DFT results

compound & space group & functional & result \\
\hline
orthorhombic SrCaRh & Cmce, no. 64 & r2SCAN & EFG Vzz (Sr) -3.41 ×10²¹ V/m²; electric field gradient asymmetry η at the strontium nucleus 0.86; magnitude of the Sr quadrupole coupling constant 25.1 MHz; highest ν_NQR(Sr) 3.93 MHz; EFG Vzz (Ca) -4.54 ×10²¹ V/m²; electric field gradient asymmetry η at the calcium nucleus 0.36 \\
Sr3Ga8 & Immm & r2SCAN & bulk modulus B 51 GPa \\
monoclinic NaOsO₂F₂ & P2₁/c, no. 14 & r²SCAN shifted to the HSE06 gap & long-wavelength index of refraction 2.59; high-frequency relative permittivity 6.72; n at 589 nm 3.68; birefringence Δn at long wavelengths 0.967; birefringence at a wavelength of 589 nm 2.344; lowest photon energy with direct absorption coefficient α_dir ≥ 1 μm⁻¹ 2.12 eV \\
trigonal MgZrPd₂Ga₂ & P3̄m1, no. 164 & r2SCAN & reflection dip wavelength λ_dip 550 nm; reflectance at the dip minimum 44 % \\
rhombohedral LiBiGe₃Te₅ & R3m, no. 160 & r²SCAN+rVV10 & effective hole mass parallel to the ab plane 0.35 m_e; mh* (∥ c) 0.56 m_e \\
tetragonal Rb₃KS₂ & P4̄m2, no. 115 & r²SCAN+rVV10 & energy above the convex hull 17 meV atom⁻¹; energy of cohesion 2.83 eV per atom; calculated density 2.69 g cm⁻³ \\
monoclinic Sr₂Ru₃O₈ & C2/m, no. 12 & r2SCAN & mean Bader basin volume V_Bader of Sr 17.8 Å^3; mean Bader basin volume V_Bader of Ru 11.5 Å^3; mean Bader basin volume V_Bader of O 13.7 Å^3 \\
C11H12Cl3NO3 & P-1 & HSE06 & calculated lowest direct bandgap 4.88 eV; calculated SOC-corrected band gap 4.87 eV \\